[r2SCAN] Ag2HgSnTe4 in Pmm2: average volume per atom = 34.1 Å3/atom
[r2SCAN] KAgRuCl6 in P312: ΔE_f = -1.04 eV/atom
[r2SCAN] CsNbCl6 in F-43m: computed lowest direct bandgap = 2.588 eV
[PET-MAD-S 1.6 (machine-learned potential)] Ga2Pt3 in P-3m1 (remark: doubtful: this method may have relaxed the cell to another structure than the given one): average volume per atom = 16.1 Å3/atom
[PET-OMat-S (machine-learned potential)] Cd4S2SeTe in R3m (remark: without LO-TO splitting): top zone-centre optical mode = 232 cm-1
[MS-PBEl] CuFe2Sc3 in P4/mmm: computed band gap = 0.00 eV
[PBEsol] InYBi2O6 in Pc, +1.2% biaxial strain in the (001) plane: computed band gap = 2.90 eV
[PET-OMat-S (machine-learned potential)] Ni7Mo in P-6m2 (remark: without LO-TO splitting): top zone-centre optical mode = 282 cm-1
[PET-OMAD-S (machine-learned potential)] Sn3In2Mg3 in Immm: average volume per atom = 23.7 Å3/atom
[r2SCAN] InCo2Zr in Fm-3m: density of states within about 0.2 eV of the Fermi energy = 0.584 states/eV per atom, mean magnitude of the group velocity on the Fermi surface = 3.198 10⁵ m/s, spin polarization near the Fermi level = 5.21 %, arithmetic mean of the Voigt and Reuss shear moduli = 80.84 GPa, VRH-averaged elastic modulus E = 204.2 GPa, elastic stiffness constant C11 = 235.1 GPa
[r2SCAN] Co3CuRu3 in R3m: density of states within about 0.2 eV of the Fermi energy = 0.961 states/eV per atom, spin polarization near the Fermi level = 1.78 %, largest local spin magnetic moment μ_spin = 2.039 μ_B
[r2SCAN] Li2AgF3 in P-3m1, at 4.5 GPa (remark: doubtful): harmonic average of the effective mass of holes over crystal directions = 2.777 m0
[HSE06] ZnSnEu3Te5 in R3m: net spin moment = 2.10 μB per atom
[PBEsol] SnPt4Sc5 in P4/mmm: density of states within about 0.2 eV of the Fermi energy = 0.645 states/eV per atom
[r2SCAN] Ti2SiGe in Pmmm: average volume per atom = 15.3 Å3/atom
[r2SCAN] MgLi2SiS2Te2 in C2: arithmetic mean of the Voigt and Reuss shear moduli = 16.22 GPa, VRH-averaged elastic modulus E = 42.43 GPa, VRH Poisson's ratio = 0.308, polycrystalline longitudinal sound velocity = 4.253 km s⁻¹, transverse acoustic velocity v_T in polycrystalline form = 2.240 km s⁻¹